Calculated properties

Within r2SCAN, RbTaF$_6$ in R$\bar{3}$ is found to have a ρ of 4.86 g/cm^3 and an atomisation energy per atom of 5.27 eV per atom.